DFT results

At the PW91 level, Al2Ga2N2PAs (Pm) (1 + 1 superlattice) shows a calculated band gap of 0.00 eV.

At the LDA level, a freestanding sheet of indium monotelluride (parallel-stacked bilayer, Te on top of In) shows a binding energy of the two layers of 0.175 J/m².